crystal; symmetry; case; method; remark; result; experiment
Zr3TiN; Pm-3m; -; MACE-MPA-0 (machine-learned potential); -; "shear modulus (Hill average) 55.57 GPa; Young's modulus (Hill average) 145.0 GPa; elastic constant C11 189.3 GPa; elastic constant C12 90.86 GPa; elastic constant C44 60.25 GPa; Poisson's ratio (Hill average) 0.305"; -
tetragonal molybdenum ruthenium silicide (MoRu₅Si₄); P4/mmm; -; r2SCAN; -; "shear modulus (Hill average) 117.5 GPa; Young's modulus (Hill average) 309.9 GPa; elastic constant C11 536.5 GPa; elastic constant C12 148.1 GPa; elastic constant C13 174.2 GPa; elastic constant C33 491.5 GPa"; -
orthorhombic Sc₈Ru₆CoRh intermetallic; Cmmm; uniaxially strained by +3% along [010]; r2SCAN; -; "longest distance from Ru to its first shell of neighbours 2.785 Å; mean transverse strain -0.745 %"; -
Ba2SnO4; Fddd; -; r2SCAN; -; "density 5.372 g/cm³; mean distance to the nearest neighbour 2.164 Å; lattice constant a 7.129 Å; lattice constant b 11.36 Å; lattice constant c 13.96 Å; mean distance from the Ba site to its 6 nearest neighbours 2.715 Å"; Ba2SnO4 (I4/mmm): density = 6.4 g/cm³ (nanostructure, experimental, nanocrystalline powder, hydrostatic in toluene)
rhombohedral hafnium aluminum niobium nitride (Hf₂Al₂NbN₅); R3̄m; -; r2SCAN; -; "density 9.327 g/cm³; mean distance to the nearest neighbour 2.133 Å; lattice constant a 3.051 Å; lattice constant c 38.02 Å; mean distance from the Al site to its 6 nearest neighbours 2.096 Å"; -
orthorhombic calcium lanthanum palladium silicide (CaLaPd₂Si₄); Amm2; -; PBEsol; -; calculated band gap 0.00 eV; -
orthorhombic Ag₅Cu₂Au intermetallic; Amm2; -; PBEsol; -; "density of states within about 0.4 eV of the Fermi level 0.274 states/eV per atom; energy relative to the Pmm2 order 20.08 meV/atom"; -
trigonal calcium bismuth iodide (Ca₂BiI); P3m1; -; PBEsol; -; "shear modulus (Hill average) 5.08 GPa; Young's modulus (Hill average) 14.30 GPa; elastic constant C11 40.66 GPa; elastic constant C12 16.39 GPa; elastic constant C13 17.96 GPa"; -
trigonal CCuNb₂S₂; P3m1; -; r2SCAN; -; "lattice constant a 3.361 Å; lattice constant c 9.004 Å; density 6.134 g/cm³; mean distance to the nearest neighbour 2.229 Å"; -
cubic barium iron platinum oxide (Ba₂FePtO₆); Fm3̄m; -; PBEsol; -; "density of states within about 0.2 eV of the Fermi level 0.460 states/eV per atom; spin polarisation near the Fermi level -12.65 %; largest spin moment on one atom 3.397 μB"; -
trigonal titanium tin platinum sulfide (TiSnPtS₆); P3m1; +1.6% (0001) biaxial strain; r²SCAN+rVV10; -; strain normal to the (0001) plane -1.576 %; -
rhombohedral Mg₃Se₃Te₄Zn₄; R3m; -; r2SCAN; -; "density 4.599 g/cm³; mean distance to the nearest neighbour 2.589 Å; lattice constant a 4.273 Å; lattice constant c 74.11 Å; mean distance from the Mg site to its 4 nearest neighbours 2.696 Å"; -
cubic lead erbium niobium oxide (Pb₂ErNbO₆); Fm3̄m; -; PBEsol; -; "lattice constant a 8.301 Å; density 8.947 g/cm³; mean distance to the nearest neighbour 2.186 Å"; -
tetragonal Hf₃FeCo₂ intermetallic; P4/mmm; -; PBEsol; doubtful; net magnetic moment 0.22 μB per atom; -
trigonal gold nickel tin antimonide (Au₇Ni₂Sn₂Sb); P3̄m1; -; PBEsol; -; volume 19.0 Å³ per atom; -
orthorhombic Ag₂HgS₄Si; Pmn2₁; -3% (001) biaxial strain; HSE06; -; "calculated smallest direct gap 1.715 eV; median energy of the optical transitions 6.803 eV; energy relative to the unstrained cell 12.22 meV/atom; mean in-plane stress, positive in tension -2.702 GPa"; -
orthorhombic ordered ScCu₂Si₀.₅Ge₀.₅C; Amm2; -; PET-OMat-S (machine-learned potential); -; lowest optical phonon at the zone centre (negative if imaginary) 64.10 cm⁻¹; -
orthorhombic BNTi₂; Cmcm; uniaxially strained by -1.5% along [010]; r²SCAN-L; -; calculated band gap 0.00 eV; -
Ca3WO6; P21/c; +1.5% biaxial strain in the (100) plane, other dimensions held; r2SCAN; doubtful; hole mass (harmonic mean over directions) 4.268 m_e; -
tetragonal FePtAl₂ intermetallic; P4/mmm; -; SevenNet-0 (machine-learned potential); -; formation energy -0.77 eV per atom; -
tetragonal HfZr₂Ag intermetallic; P4/mmm; +2% (110) biaxial strain; OFR2; -; "density of states within about 0.2 eV of the Fermi level 0.817 states/eV per atom; mean Fermi velocity 2.606 10⁵ m/s; energy relative to the unstrained cell 6.358 meV/atom; mean in-plane stress, positive in tension 2.514 GPa"; -
HfNiGa; P-62m; -; optB88-vdW; -; volume 15.4 Å³ per atom; -
tetragonal Ni₃Au₄ intermetallic; I4/mmm; AFM stacking of FM (110) layers; PBEsol; -; volume 14.1 Å³ per atom; -
tetragonal As₂Ba₅OTe; P4/mmm; -; PBEsol; -; volume 34.9 Å³ per atom; -